CsAg2VSeS3 (No. 33) was studied in r2SCAN+rVV10, where its energy relative to competing phases equals 28 meV per atom.

Mn3Nb8O16 (Pmna) was studied in r²SCAN, where its energy relative to competing phases equals 37 meV per atom and its electronic density of states at the Fermi level N(EF) equals 0.22 per eV per atom.

Within r²SCAN, KZr2NiIr3PdAl2SbAs (No. 160) is found to have an energy relative to competing phases of 93 meV per atom and an electronic density of states at the Fermi level N(EF) of 0.33 per eV per atom.

Within r2SCAN+rVV10, PbTe23S12O84 (No. 1) is found to have an energy relative to competing phases of 28 meV per atom.

CuInTe2 (P212121) was studied in r2SCAN+rVV10, where its energy relative to competing phases equals 59 meV per atom.

Pd5Be4P (palladium beryllium phosphide) (No. 123) was studied in r²SCAN, where its energy relative to competing phases equals 42 meV per atom and its electronic density of states at the Fermi level N(EF) equals 0.31 per eV per atom.

Al15Sn8O28(PO4) (No. 1) was studied in r2SCANh, where its energy relative to competing phases equals 160 meV per atom.

Within r2SCAN+rVV10, CsLa2Y2Te5 (cesium lanthanum yttrium telluride) (No. 166) is found to have an energy relative to competing phases of 6 meV per atom and an electronic density of states at the Fermi level N(EF) of 0.48 per eV per atom.

Na2DyReO6 (sodium dysprosium rhenium oxide) (No. 14) was studied in r²SCAN (remark: with spin-orbit coupling), where its energy relative to competing phases equals 43 meV per atom.

KLa4AlTiTa4O20 (No. 2) was studied in r²SCAN, where its energy relative to competing phases equals 74 meV per atom.

Within r²SCAN, BaSc2RuGe (barium scandium ruthenium germanide) (No. 129) is found to have an energy relative to competing phases of -50 meV per atom and an electronic density of states at the Fermi level N(EF) of 0.06 per eV per atom.

Within r2SCANh, Cu15RhB16Se16S16 (No. 1) is found to have an energy relative to competing phases of 47 meV per atom.

Within r2SCAN+rVV10, Ba4Nd4Cd4HF (No. 82) is found to have an energy relative to competing phases of 49 meV per atom and an electronic density of states at the Fermi level N(EF) of 0.71 per eV per atom.

Within r2SCAN+U, NiNb7V7AsO32 (No. 1) is found to have an energy relative to competing phases of 45 meV per atom.

Within r²SCAN, SrZr4N5 (strontium zirconium nitride) (No. 12) is found to have an energy relative to competing phases of 67 meV per atom and an electronic density of states at the Fermi level N(EF) of 0.24 per eV per atom.

Within r²SCAN, Ba5SrPb2Ti3SnO18 (No. 1) is found to have an energy relative to competing phases of 27 meV per atom.

Sc2Ti11Mo8Pt3B24 (No. 47) was studied in r²SCAN, where its energy relative to competing phases equals 30 meV per atom and its electronic density of states at the Fermi level N(EF) equals 0.29 per eV per atom.

Within r2SCAN+U, Al2WO6 (aluminum tungsten oxide) (No. 60) is found to have an energy relative to competing phases of 16 meV per atom.

RbW30Mo12Bi4 intermetallic (No. 123) was studied in r²SCAN, where its energy relative to competing phases equals 53 meV per atom and its electronic density of states at the Fermi level N(EF) equals 0.39 per eV per atom.

FeNi12OsZn2 intermetallic (No. 123) was studied in r²SCAN, where its energy relative to competing phases equals 38 meV per atom and its electronic density of states at the Fermi level N(EF) equals 0.67 per eV per atom.

SrBiAlTiO6 (R3) was studied in r²SCAN, where its energy relative to competing phases equals 30 meV per atom.

Within r²SCAN, GdPaO4 (R-3m) is found to have an energy relative to competing phases of -176 meV per atom.

Within r²SCAN, Li18Cd11Sn9SbHS39 (P1) is found to have an energy relative to competing phases of 24 meV per atom.

Within r²SCAN, Ca3O(CO4) (Pnma) is found to have an energy relative to competing phases of 68 meV per atom.

Rb3Ca2F7 (rubidium calcium fluoride) (No. 139) was studied in r2SCAN+rVV10, where its energy relative to competing phases equals 5 meV per atom.

Within r²SCAN, Pb8Zr6TaMoO24 (No. 146) (remark: with spin-orbit coupling) is found to have an energy relative to competing phases of 86 meV per atom.

Li10Ca4CdSi5S20 (No. 23) was studied in r2SCAN+rVV10, where its energy relative to competing phases equals 28 meV per atom.

NiIrAs2Se2 (No. 7) was studied in r²SCAN, where its energy relative to competing phases equals 24 meV per atom, its E_coh per atom equals 4.20 eV atom⁻¹ and its electronic density of states at the Fermi level N(EF) equals 0.09 per eV per atom.

Within r2SCAN+rVV10, Nb18Sb11Te31 (P3m1) is found to have an energy relative to competing phases of 7 meV per atom and an electronic density of states at the Fermi level N(EF) of 0.11 per eV per atom.

CuZnAl2Si3BN8 (P-4) was studied in HSE06, where its energy relative to competing phases equals 115 meV per atom.

Cs2HgBe11NiHf12Te12 (P1) was studied in r2SCAN+rVV10 (remark: with spin-orbit coupling), where its energy relative to competing phases equals 31 meV per atom.

Within r²SCAN, LaAuO2 (R-3m) (remark: with spin-orbit coupling) is found to have an energy relative to competing phases of 75 meV per atom.